acac-release step BH2OC(CH3)(CHC(CH3)(O))* ⟶ acac* + BH2* at the Ru(10-11) surface, acac: acetylacetonate / harmonic transition-state theory on r²SCAN+rVV10//rev-vdW-DF2 (remark: the same calculation in rev-vdW-DF2 missed its lab check on barriers) / log10 of the forward rate constant in s⁻¹ at 200 °C: 4.4 / log10 of the forward rate constant in s⁻¹ at 300 °C: 5.8 / log10 of the forward rate constant in s⁻¹ at 400 °C: 6.9 / log10 of the reverse rate constant in s⁻¹ at 300 °C, per site at unit coverages: 1.0 / base-10 logarithm of the reactive sticking coefficient at 300 °C: 0.0
the reaction Mo(acac)2* → Mo(CH3C(O)CHC(CH2)O)(acac)* + H* on Mo(321), acac: acetylacetonate / harmonic transition-state theory on r²SCAN+rVV10//rev-vdW-DF2 (remark: the same calculation in rev-vdW-DF2 missed its lab check on barriers) / log10 of the forward rate constant in s⁻¹ at 200 °C: 13.0 / log10 of the forward rate constant in s⁻¹ at 300 °C: 13.1 / log10 of the forward rate constant in s⁻¹ at 400 °C: 13.1 / log10 of the reverse rate constant in s⁻¹ at 300 °C, per site at unit coverages: 3.9
the reaction SiHCl2* → SiHCl* + Cl* on Si-terminated TaSi2(10-12) / harmonic transition-state theory on RPBE//rev-vdW-DF2 / log10 of the forward rate constant in s⁻¹ at 200 °C: 9.4 / log10 of the forward rate constant in s⁻¹ at 300 °C: 10.0 / log10 of the forward rate constant in s⁻¹ at 400 °C: 10.3 / log10 of the reverse rate constant in s⁻¹ at 300 °C, per site at unit coverages: 6.4
reaction Ir(CH2CHCH2)(CO)3* + O* → Ir(CH2CHCH2)(CO)2* + CO2* on the Ir(111) surface / harmonic transition-state theory on rev-vdW-DF2 (remark: this method missed its lab check on barriers; a bond is so stretched that an adsorbate may be little more than its pieces; a ligand is bound by another atom than usual; a lower path, on which other bonds change too, may exist; only an estimate, as no saddle converged; further bonds break past the saddle) / log₁₀(k1/s⁻¹), forward step, per site with θ = 1 for each adsorbed reactant, T = 200 °C: 1.1 / log₁₀(k1/s⁻¹), forward step, per site with θ = 1 for each adsorbed reactant, T = 300 °C: 3.1 / log₁₀(k1/s⁻¹), forward step, per site with θ = 1 for each adsorbed reactant, T = 400 °C: 4.6
the reaction CH2CNHCH* → CH2CNHC* + H* on Rh(111) / harmonic transition-state theory on r²SCAN+rVV10//rev-vdW-DF2 (remark: the same calculation in rev-vdW-DF2 missed its lab check on barriers; the slab's lower magnetic state isn't used) / log10 of the forward rate constant in s⁻¹ at 200 °C: 7.7 / log10 of the forward rate constant in s⁻¹ at 300 °C: 8.7 / log10 of the forward rate constant in s⁻¹ at 400 °C: 9.4 / log10 of the reverse rate constant in s⁻¹ at 300 °C, per site at unit coverages: 7.1
the reaction Al(C2H5)2I* → Al(C2H5)2* + I* on Al-terminated Al3Ti(110) / harmonic transition-state theory on RPBE//rev-vdW-DF2 / log10 of the forward rate constant in s⁻¹ at 200 °C: 11.0 / log10 of the forward rate constant in s⁻¹ at 300 °C: 11.2 / log10 of the forward rate constant in s⁻¹ at 400 °C: 11.3 / log10 of the reverse rate constant in s⁻¹ at 300 °C, per site at unit coverages: 8.4 / base-10 logarithm of the reactive sticking coefficient at 300 °C: -4.7
decomposition of chemisorbed or physisorbed CHCHCHCHCH to surface-bound CHCHCHCCH and H on Co/Si-terminated CoSi(100) / harmonic transition-state theory on rev-vdW-DF2 (remark: this method missed its lab check on barriers) / log10 of the forward rate constant in s⁻¹ at 200 °C: 5.4 / log10 of the forward rate constant in s⁻¹ at 300 °C: 6.8 / log10 of the forward rate constant in s⁻¹ at 400 °C: 7.7 / log10 of the reverse rate constant in s⁻¹ at 300 °C, per site at unit coverages: 10.4
reaction WHCp2* → WCp2* + H* on W(110) / harmonic transition-state theory on r²SCAN+rVV10//rev-vdW-DF2 (remark: the same calculation in rev-vdW-DF2 missed its lab check on barriers) / log10 of the forward rate constant in s⁻¹ at 200 °C: 12.1 / log10 of the forward rate constant in s⁻¹ at 300 °C: 12.3 / log10 of the forward rate constant in s⁻¹ at 400 °C: 12.4 / log10 of the reverse rate constant in s⁻¹ at 300 °C, per site at unit coverages: 9.3
the reaction AlHI* → AlI* + H* on Cu(111) / harmonic transition-state theory on RPBE//rev-vdW-DF2 (remark: an adsorbate has partly split) / log10 of the forward rate constant in s⁻¹ at 200 °C: 13.0 / log10 of the forward rate constant in s⁻¹ at 300 °C: 13.0 / log10 of the forward rate constant in s⁻¹ at 400 °C: 13.0